| compound | space group | system | theory | remark | result |
|---|---|---|---|---|---|
| Si(100)-(2×1) with H-Si-Si-H surface dimers (one H per dimer atom) | - | reaction HfCp2Cl2 → Hf(C5H5)2Cl* + Cl* (opening one of the surface's Si-Si bonds; HfCp2Cl2 = dichlorobis(cyclopentadienyl)hafnium), 1.18 nm² surface unit cell | HSE06-D3(BJ)//r²SCAN+rVV10 | r2SCAN+rVV10 missed its lab check on barriers; a lower path may exist; the saddle may be that of another motion | activation energy Ea referenced to the adsorbed state 2.12 eV; apparent activation energy relative to the separated reactants 1.38 eV |
| InGaZnO4 with an amorphous structure | - | H atom (neighbours Ga at 1.66 Å (which has 3 O), Zn at 1.96 Å (2 O), Zn at 2.04 Å (4 O); nearest O at 2.66 and 2.67 Å) at an O vacancy holding one H (charge 0; as H on metal; the missing O was bonded to 1 Ga and 2 Zn; nearest metals Zn at 1.9 Å, Ga at 1.9 Å, Zn at 2.2 Å, Ga at 2.8 Å and Zn at 2.9 Å) | HSE06 on r²SCAN geometries | a learned potential made the glass; the structure isn't a minimum in HSE06; this form is never the stable one in HSE06 | s-orbital spin population in the atom's PAW sphere 0.012 electrons |
| gas-phase dissociative ionization e⁻ + GeMe3(SiCl3) → GeMe3⁺ + SiCl3 + 2 e⁻ | - | - | B2GP-PLYP-D3(BJ)//ωB97X-D3(BJ) | not checked against measurements | thermodynamic threshold energy at 0 K 9.65 eV |
| 2L BN (parallel, Ab/Bc) | - | ε_biaxial = +4%, registry given bottom first, anions in caps | rev-vdW-DF2 with spin-orbit coupling | not checked against measurements | computed bandgap 4.2 eV |
| gas-phase ion-pair formation e⁻ + MoCl3(NCMe)2 → MoCl3(NCMe)⁻ + MeCN⁺ + e⁻ | - | NCMe: acetonitrile | r²SCAN-D4//ωB97X-D3(BJ) | not checked against measurements | thermodynamic threshold energy at 0 K 10.61 eV |
| homogeneous gas-phase protolytic reaction between SiBr4 and HCl producing SiBr3Cl and HBr | - | - | transition-state theory with Eckart tunneling on CCSD(T)//ωB97X-D3(BJ) | the same calculation in ωB97M-V missed its lab check on rates; its basis overbinds saddles with such heavy atoms, so the barrier is probably too low | log10 rate constant (cm3 molecule-1 s-1, 100 °C, high-P limit) -37.3; log10 rate constant (cm3 molecule-1 s-1, 200 °C, high-P limit) -32.1; log10 rate constant (cm3 molecule-1 s-1, 300 °C, high-P limit) -28.6; log10 rate constant (cm3 molecule-1 s-1, 400 °C, high-P limit) -26.2 |
| Ge (Fd-3m) with Ga on 0.781% of the Ge sites (3.4×10²⁰ cm⁻³) | - | periodic array of neutral dopants, at the undoped r2SCAN lattice, no spin-orbit coupling, conduction band edge taken at L | TASK on r²SCAN geometries | not checked against measurements | relative band velocity at EF (doped/undoped, with the dopant-array band-folding correction) 0.99; Bloch character of the unfolded band at the Fermi energy 97 %; proportion of the band's wavefunction weight on Ga sites at E = EF 1.6 %; host band weight on the substitution site before doping (at the Fermi surface) 0.8 % |
| bare Mo(110) slab | - | reaction GaMe3 → C3H8Ga* + H* (by C-H scission; GaMe3 = trimethylgallium) at a full inhibitor layer of aniline (bound by aniline → C6H6N* + ½ H2; 2.6 per nm²), 1.54 nm² surface unit cell | rev-vdW-DF2//r²SCAN+rVV10 | not checked against measurements; the inhibitors move aside, over an unknown barrier | apparent activation energy relative to the separated reactants 1.37 eV; activation energy Ea referenced to the adsorbed state 1.97 eV; change in transition-state energy on inhibition, inhibited minus uninhibited, most favourable site on each surface 2.57 eV; adsorbed-product state energy with respect to the isolated reactants -0.19 eV |
| dissociation step *CCCC → *CCC + *C on the (111) facet of NiSi terminated by both Ni and Si | - | - | RPBE//rev-vdW-DF2 | not checked against measurements; the surface itself rearranges | ΔE_rxn (species adsorbed separately) 0.00 eV |
| non-crystalline Si3N4 functionalized with NH2 at 4.3 groups/nm² and NH at 4.3 groups/nm² | - | Ga atom (bonded to 3 C, and to N of the surface) of intact adsorbed GaEt3, surface concentration Γ = 0.86 nm⁻² | r²SCAN on r²SCAN+rVV10 geometries | one small patch, and a learned potential made the glass; the surface is metastable, as it has a lower form | Bader atomic charge q(Ga) in the electronic ground state 1.29 e; final-state Bader charge of Ga, including the core-hole charge 1.53 e; ΔN_Bader of the adsorbate (core-hole state minus ground state, overestimates charge transfer) 0.17 |
| F in place of one Si atom in the top plane of the Si/Ti-terminated Ti5Si3(0001) surface | - | F relaxes off the site | rev-vdW-DF2 | this method missed its lab check on pure metals; metastable, as the impurity lies over 1 eV lower away from the site; reference state: run without spin, though it may be magnetic | E_segr from a like site at 5.1 Å depth to this site (negative if exothermic) -2.16 eV |
| gaseous SiH2(PMe3) | - | name: dihydrido(trimethylphosphine)silicon | ωB97M-V//ωB97X-D3(BJ) | not checked against measurements | ionization energy without geometry relaxation 7.37 eV; adiabatic ionisation potential (AIP) 6.70 eV |
| OH-terminated a-WO3 (4.1 OH/nm²) as a model for tungsten native oxide | - | trichloro(cyclopentadienyl)hafnium adsorbed, 1.46 nm² surface unit cell | ωB97M-V//r²SCAN+rVV10 | not checked against measurements; one patch of a glass that a learned potential made | E_ads of the molecule (negative = bound) -1.30 eV |
| amorphous indium gallium zinc oxide with an atomic ratio of In:Ga:Zn = 1:1:2 | - | O atom (bonded to 4 Zn; 3.48 Å from the defect) at an O vacancy (charge +2; the missing O was bonded to 1 Ga and 2 Zn; nearest metals Zn at 1.9 Å, Zn at 2.1 Å, Ga at 2.6 Å, Ga at 3.1 Å and Zn at 3.2 Å) | r2SCAN | such values missed their lab check; a learned potential made the glass | ¹⁷O C_Q -1.73 MHz; η (EFG) 0.73 |
| anatase TiO2:Zn,W (1 Zn and 1 W at Ti sites, 8-formula-unit cell) | - | space group P-42m, lowest-energy configuration sampled, fully relaxed at zero pressure, a ≤ b in the parent anatase frame | LDA | the same calculation in r2SCAN+rVV10 missed its lab check | a-axis soft-mode frequency 245 cm^-1; soft-mode frequency (E ∥ b) 245 cm^-1; ω_soft (E ∥ c) 323 cm^-1; Δε_soft/ε_ion along a 0.50; soft-mode fraction of the ionic dielectric constant along b 0.50; soft-mode share of the c-axis lattice permittivity 0.36 |
| aqueous SiF3-OSiH3 + OH⁻ reaction (Si–O cleavage, SiO2 cluster model) | - | associative attack at 1 molar etchant, with 3 more water molecules included explicitly | DLPNO-CCSD(T)/CBS//B3LYP-D4 plus ωB97M-V/SMD solvation | this method missed its lab check; no saddle was found, so a constrained structure stands in for it; in ωB97M-V/SMD it lies below a neighboring minimum, so is no barrier from that side | Gibbs free energy of the first transition state (Si-O bond formation and H transfer) relative to the separated reactants at 25 °C 36.2 kJ/mol |
| F_O in amorphous In-Zn oxide (In:Zn = 1:3) | - | mean across sites | r2SCAN | a learned potential made the glass; not checked against measurements; some sites trap no further electrons; some of its traps are shallow in r2SCAN, and may ionise in a larger cell | (-/+) transition level below the conduction band -1.38 eV |
| BeTe | #216 | (111) nanotwin three interplanar spacings thick, for the pair of bounding faces | PBEsol on r²SCAN geometries | - | electron potential-energy step across the fault, towards the cation face -0.046 eV |
| amorphous indium gallium zinc oxide with an atomic ratio of In:Ga:Zn = 2:1:2 | - | O atom (bonded to 3 In and 1 Zn at 1.98 to 2.27 Å), defect-free, melt-quenched sample 1 | r²SCAN with semicore states | such values missed their lab check; a learned potential made the glass | ¹⁷O C_Q 1.27 MHz |
| the reaction Ni(Me-amd)* + O* → Ni(CH3NC(CH3)NCH2)* + OH* on Ni(111) | - | Me-amd: N,N'-dimethylacetamidinate | harmonic transition-state theory on optB88-vdW//rev-vdW-DF2 | the same calculation in rev-vdW-DF2 missed its lab check on barriers | log10 of the forward rate coefficient in s⁻¹ per surface site at 200 °C, for unit coverages of the reactants 0.9; log10 of the forward rate coefficient in s⁻¹ per surface site at 300 °C, for unit coverages of the reactants 3.0; log10 of the forward rate coefficient in s⁻¹ per surface site at 400 °C, for unit coverages of the reactants 4.5; log₁₀(k_−1/s⁻¹), reverse step, per site with θ = 1 for each reacting adsorbate, T = 300 °C 2.9 |
| unmodified tungsten (110) | - | ordered monolayer of the alcohol C12H26O (R-OH → RO* + ½ H2, R = dodecyl), 1-molecule cell, 4.72 molecules/nm² | BEEF-vdW on rev-vdW-DF2 geometries | not checked against measurements | grafting energy per molecule from the vapour onto the ungrafted surface (favourable when negative) -1.97 eV; work function Φ of the uncoated substrate 5.07 eV |
| Zr–I pair (neutral atoms, isolated) | - | lowest-energy state found, with respect to the isolated atoms | scalar-relativistic CCSD(T) | not checked against measurements | interaction energy ΔE_int at 0.35 Å 8317.9 eV; interaction energy ΔE_int at 0.4 Å 5705.5 eV; interaction energy ΔE_int at 0.45 Å 4090.1 eV; interaction energy ΔE_int at 0.5 Å 3044.0 eV; interaction energy ΔE_int at 0.6 Å 1764.3 eV; interaction energy ΔE_int at 0.7 Å 1035.9 eV |
| gas-phase dissociative ionization e⁻ + Hdmamp → dmamp + H⁺ + 2 e⁻ | - | parent molecule: 1-dimethylamino-2-methyl-2-propanol, dmamp: 1-dimethylamino-2-methyl-2-propoxyl radical | ωB97M-V//ωB97X-D3(BJ) | - | thermodynamic threshold energy at 0 K 17.91 eV |
| Mg–Fe pair (neutral atoms, isolated) | - | lowest-energy state found, with respect to the isolated atoms | scalar-relativistic r²SCAN | not checked against measurements | interaction energy ΔE_int at 1.6 Å 4.696 eV; interaction energy ΔE_int at 1.8 Å 1.820 eV; interaction energy ΔE_int at 2 Å 0.345 eV; interaction energy ΔE_int at 2.2 Å -0.345 eV; interaction energy ΔE_int at 2.4 Å -0.589 eV |